First-principles data

Calculations on a Zn atom (bonded to 4 O; to 5 O without the defect; 2.35 Å from the defect) at an O vacancy (charge 0; the missing O was bonded to 4 Zn; nearest metals Zn at 1.6 Å, Zn at 1.7 Å, Zn at 1.9 Å, Zn at 2.4 Å and Zn at 3.1 Å) in a-Ga-Zn-O (cation ratio Ga:Zn = 1:5) with HSE06 on r²SCAN geometries (remark: such values missed their lab check; a learned potential made the glass) yield a ⁶⁷Zn NQCC (C_Q) of 18.8 MHz. Calculations on the formation of F* and Si* from SiF* on a CoSi2(110) slab whose termination exposes both Co and Si atoms with optB88-vdW//rev-vdW-DF2 (remark: not checked against measurements) yield a reaction energy at infinite separation of the adsorbed species of 0.44 eV.